Computed values

MnSe₄Zn₃ in P4̄3m, no. 215 / r2SCAN meta-GGA / Zn 3d orbital occupancy per atom 10 / normalized first moment of the occupied Zn 3d projected density of states about the VBM -6.72 eV / Mn 3d orbital occupancy per atom 5.4 / normalized first moment of the occupied Mn 3d projected density of states about the VBM -2.55 eV / Se 4p orbital occupancy per atom 5.0 / normalized first moment of the occupied Se 4p projected density of states about the VBM -2.52 eV
BiIn₂Pt₉ in P4/mmm, no. 123 / r2SCAN meta-GGA / Bi 6s orbital occupancy per atom 1.8 / mean energy of the filled bismuth 6s states measured from the Fermi level -11.41 eV / Bi 6p orbital occupancy per atom 2.8 / mean energy of the filled bismuth 6p states measured from the Fermi level -5.57 eV
C15H11IO2S in P-1 / r²SCAN+rVV10 / C 2p orbital occupancy per atom 2.8 / normalized first moment of the occupied C 2p projected density of states about the VBM -4.98 eV / H 1s orbital occupancy per atom 0.7 / normalized first moment of the occupied H 1s projected density of states about the VBM -5.97 eV / O 2p orbital occupancy per atom 4.5 / normalized first moment of the occupied O 2p projected density of states about the VBM -4.23 eV
In₂Ir₃La₅ in I2₁3, no. 199 / r2SCAN meta-GGA / In 5s orbital occupancy per atom 1.2 / mean energy of the filled indium 5s states measured from the Fermi level -5.87 eV / In 5p orbital occupancy per atom 2.0 / mean energy of the filled indium 5p states measured from the Fermi level -2.28 eV
AlN₄Ti₃ in Pm3̄m, no. 221 / r2SCAN meta-GGA / Al 3p orbital occupancy per atom 0.8 / mean energy of the filled aluminum 3p states measured from the Fermi level -7.32 eV / Ti 3d orbital occupancy per atom 2.5 / mean energy of the filled titanium 3d states measured from the Fermi level -4.29 eV / N 2p orbital occupancy per atom 4.3 / mean energy of the filled nitrogen 2p states measured from the Fermi level -5.77 eV
CdPt₂Rb₂ in R3̄m, no. 166 / r²SCAN+rVV10 / Rb 4p orbital occupancy per atom 6.0 / mean energy of the filled rubidium 4p states measured from the Fermi level -12.79 eV / Pt 5d orbital occupancy per atom 9.3 / mean energy of the filled platinum 5d states measured from the Fermi level -2.56 eV / Cd 4d orbital occupancy per atom 9.9 / mean energy of the filled cadmium 4d states measured from the Fermi level -8.91 eV
C₂₀H₁₈N₄O₁₂S₂ in P1̄, no. 2 / r²SCAN+rVV10 / C 2p orbital occupancy per atom 2.6 / normalized first moment of the occupied C 2p projected density of states about the VBM -5.35 eV / H 1s orbital occupancy per atom 0.6 / normalized first moment of the occupied H 1s projected density of states about the VBM -7.26 eV / O 2p orbital occupancy per atom 4.8 / normalized first moment of the occupied O 2p projected density of states about the VBM -3.92 eV
Ba₂Ga₃Mg₆ in P6̄2m, no. 189 / r2SCAN meta-GGA / Ba 5p orbital occupancy per atom 6.0 / mean energy of the filled barium 5p states measured from the Fermi level -13.61 eV / Ga 4s orbital occupancy per atom 1.7 / mean energy of the filled gallium 4s states measured from the Fermi level -5.81 eV / Ga 4p orbital occupancy per atom 3.5 / mean energy of the filled gallium 4p states measured from the Fermi level -1.31 eV